- trigonal tellurium (10-10)/monoclinic indium tantalate (110) heterointerface: r²SCAN+rVV10 with HSE06 band edges valence offset (film less substrate) 2.93 eV, conduction offset (film less substrate) -2.02 eV
- rhombohedral SrSn2As2 (0001) on top of orthorhombic Nb3B4 (101): r²SCAN+rVV10 work of separation 1.81 J/m², shortest distance across 2.28 Å, contact potential -0.330 eV